According to r2SCAN+rVV10, TaF5 adsorbed on bare NiAl(110) (coverage 1.08 per nm², intact) has a surface deformation energy of 0.19 eV, a ΔE_def of the adsorbate of 3.51 eV, an adsorbate-slab interaction energy, excluding deformation energies of -5.40 eV, an Ec^nl contribution to E_ads of -0.39 eV, a change in zero-point energy upon adsorption of 0.02 eV and a top harmonic vibrational wavenumber of the adsorbate of 680 1/cm.
At the r2SCAN+rVV10 level, NbCl5 adsorbed on bare anatase TiO2(101) (coverage 0.86 per nm², intact) (remark: at best metastable, as a reacted form is lower in r2SCAN+rVV10) shows a surface deformation energy of 1.87 eV, a ΔE_def of the adsorbate of 2.10 eV, an adsorbate-slab interaction energy, excluding deformation energies of -6.01 eV, an Ec^nl contribution to E_ads of -0.62 eV, a change in zero-point energy upon adsorption of 0.03 eV and a top harmonic vibrational wavenumber of the adsorbate of 421 1/cm.
According to r2SCAN+rVV10, SiH2I2 adsorbate on a fluorinated α-Al2O3(0001) slab, 15.3 bridging F atoms/nm² (non-dissociative adsorption, θ = 0.73 nm⁻²) has a surface deformation energy of 0.00 eV, a ΔE_def of the adsorbate of 0.00 eV, an adsorbate-slab interaction energy, excluding deformation energies of -0.34 eV, an Ec^nl contribution to E_ads of -0.27 eV, a change in zero-point energy upon adsorption of 0.01 eV and a top harmonic vibrational wavenumber of the adsorbate of 2274 1/cm.
According to r2SCAN+rVV10, SiMe3(NMe2) adsorbed on hydroxylated monoclinic HfO2(001), with 7.6 bridging OH per nm² (non-dissociative adsorption, θ = 0.95 nm⁻²) has a surface deformation energy of 0.16 eV, a ΔE_def of the adsorbate of 0.04 eV, an adsorbate-slab interaction energy, excluding deformation energies of -1.17 eV and an Ec^nl contribution to E_ads of -0.49 eV.
At the r2SCAN+rVV10 level, Cl2/Si(100)-(2×1)-F (one F bonded to each dimer atom) (non-dissociative adsorption, θ = 0.85 nm⁻²) (remark: at best metastable, as a reacted form is lower in r2SCAN+rVV10) shows a surface deformation energy of 0.01 eV, a ΔE_def of the adsorbate of 0.00 eV, an adsorbate-slab interaction energy, excluding deformation energies of -0.23 eV, an Ec^nl contribution to E_ads of -0.14 eV, a change in zero-point energy upon adsorption of 0.02 eV and a top harmonic vibrational wavenumber of the adsorbate of 553 1/cm.
According to r2SCAN+rVV10, HI adsorbed on bare RuAl(110) (coverage 1.00 per nm², intact) (remark: at best metastable, as a reacted form is lower in r2SCAN+rVV10) has a surface deformation energy of 0.11 eV, a ΔE_def of the adsorbate of 0.04 eV, an adsorbate-slab interaction energy, excluding deformation energies of -1.07 eV, an Ec^nl contribution to E_ads of -0.27 eV, a change in zero-point energy upon adsorption of 0.03 eV and a top harmonic vibrational wavenumber of the adsorbate of 1869 1/cm.
According to r2SCAN+rVV10, HNMe2 adsorbed on amorphous SiO2 with 4.1 F per nm² (non-dissociative adsorption, θ = 0.69 nm⁻²) (remark: one small patch, and a learned potential made the glass; the surface is metastable, as it has a lower form) has a surface deformation energy of 1.13 eV, a ΔE_def of the adsorbate of 0.05 eV, an adsorbate-slab interaction energy, excluding deformation energies of -1.95 eV and an Ec^nl contribution to E_ads of -0.22 eV.
At the r2SCAN+rVV10 level, AlCl3 adsorbed on hydroxylated monoclinic ZrO2(-111), with 2.3 terminal OH, 2.3 bridging OH and 2.3 H2O per nm² (non-dissociative adsorption, θ = 0.75 nm⁻²) (remark: distant slab atoms move, so it may depend on the cell's size; a bond of the surface opens) shows a surface deformation energy of 1.85 eV, a ΔE_def of the adsorbate of 2.23 eV, an adsorbate-slab interaction energy, excluding deformation energies of -7.54 eV, an Ec^nl contribution to E_ads of -0.45 eV, a change in zero-point energy upon adsorption of 0.04 eV and a top harmonic vibrational wavenumber of the adsorbate of 616 1/cm.
According to r2SCAN+rVV10, MgCp2 adsorbed on Ge(100)-(2×1), with one H on each dimer atom (non-dissociative adsorption, θ = 0.78 nm⁻²) has a surface deformation energy of 0.00 eV, a ΔE_def of the adsorbate of 0.00 eV, an adsorbate-slab interaction energy, excluding deformation energies of -0.50 eV and an Ec^nl contribution to E_ads of -0.40 eV.
At the r2SCAN+rVV10 level, trisilylamine adsorbed on amorphous InGaZnO4 with 6.9 OH per nm² (non-dissociative adsorption, θ = 0.86 nm⁻²) (remark: one small patch, and a learned potential made the glass; the surface is metastable, as it has a lower form; at best metastable, as a reacted form is lower in r2SCAN+rVV10) shows a surface deformation energy of 0.30 eV, a ΔE_def of the adsorbate of 0.75 eV, an adsorbate-slab interaction energy, excluding deformation energies of -1.92 eV and an Ec^nl contribution to E_ads of -0.47 eV.
According to r2SCAN+rVV10, C2H2 on a distorted clean cubic TaN(100) surface (non-dissociative adsorption, θ = 0.65 nm⁻²) (remark: the thin slab distorts; the surface is metastable, as it has a lower form; a bond of the surface opens) has a surface deformation energy of 2.35 eV, a ΔE_def of the adsorbate of 3.78 eV, an adsorbate-slab interaction energy, excluding deformation energies of -8.78 eV, an Ec^nl contribution to E_ads of -0.23 eV, a change in zero-point energy upon adsorption of 0.12 eV and a top harmonic vibrational wavenumber of the adsorbate of 3005 1/cm.
According to r2SCAN+rVV10, HfCp(NMe2)3 adsorbed on β-Si3N4(0001) with 6.0 OH and 6.0 NH per nm² (coverage 0.67 per nm², intact) (remark: the surface is metastable, as it has a lower form; at best metastable, as a reacted form is lower in r2SCAN+rVV10) has a surface deformation energy of 0.42 eV, a ΔE_def of the adsorbate of 0.20 eV, an adsorbate-slab interaction energy, excluding deformation energies of -1.63 eV and an Ec^nl contribution to E_ads of -0.62 eV.
At the r2SCAN+rVV10 level, phenol adsorbed on bare TiN(100) (non-dissociative adsorption, θ = 0.86 nm⁻²) shows a surface deformation energy of 0.06 eV, a ΔE_def of the adsorbate of 0.06 eV, an adsorbate-slab interaction energy, excluding deformation energies of -1.24 eV and an Ec^nl contribution to E_ads of -0.53 eV.
According to r2SCAN+rVV10, AlMe2Cl adsorbed on bare bixbyite In2O3(111) (non-dissociative adsorption, θ = 0.56 nm⁻²) has a surface deformation energy of 0.44 eV, a ΔE_def of the adsorbate of 1.07 eV, an adsorbate-slab interaction energy, excluding deformation energies of -4.61 eV and an Ec^nl contribution to E_ads of -0.39 eV.
At the r2SCAN+rVV10 level, an adsorbed F atom on AlN(10-10) with every outermost Al capped by one OH and every outermost N by one H (θ = 1.08 nm⁻²) (remark: the surface is metastable, as it has a lower form; a bond of the surface opens) shows a surface deformation energy of 3.98 eV, an adsorbate-slab interaction energy, excluding deformation energies of -6.18 eV, an Ec^nl contribution to E_ads of -0.09 eV, a change in zero-point energy upon adsorption of 0.06 eV and a top harmonic vibrational wavenumber of the adsorbate of 649 1/cm.
According to r2SCAN+rVV10, ZrCl4 on (2×1) Si0.5Ge0.5(100) with the dimer dangling bonds saturated by hydrogen, one H per dimer atom (non-dissociative adsorption, θ = 0.82 nm⁻²) (remark: one random arrangement of the alloy) has a surface deformation energy of 0.03 eV, a ΔE_def of the adsorbate of 0.10 eV, an adsorbate-slab interaction energy, excluding deformation energies of -0.65 eV, an Ec^nl contribution to E_ads of -0.38 eV, a change in zero-point energy upon adsorption of 0.01 eV and a top harmonic vibrational wavenumber of the adsorbate of 412 1/cm.
At the r2SCAN+rVV10 level, MgCp2 adsorbed on bare Cu(111) (non-dissociative adsorption, θ = 1.14 nm⁻²) (remark: partly dissociated, with a bond stretched by over 18%; at best metastable, as a reacted form is lower in r2SCAN+rVV10) shows a surface deformation energy of 0.16 eV, a ΔE_def of the adsorbate of 2.84 eV, an adsorbate-slab interaction energy, excluding deformation energies of -3.94 eV and an Ec^nl contribution to E_ads of -0.84 eV.